With DD-PBE0 on HSE06 geometries, we obtain for the zirconium-zirconium pair (Zr_Al–Zr_Al) in wurtzite AlN (charge -1, spin 1/2, about Cs symmetry, nucleus: Zr with 5 N at 2.11 to 2.62 Å, part of the defect and with the most spin) (remark: hardly checked against measurements for such a metal; much of the isotropic part may be the PAW potential's error; the isotropic part is numerically unsure by about 3 MHz; the orbital term is left out, and may be large; the isotropic part lacks core polarization) a ⁹¹Zr Fermi contact term A_iso of 21.8 MHz.